{"formula": "GeO₄Si", "sg": "Cmmm", "case": "+2% uniaxial strain along [001]", "xc": "GW (G0W0 from PBE)", "calculated Eg [eV]": 5.11}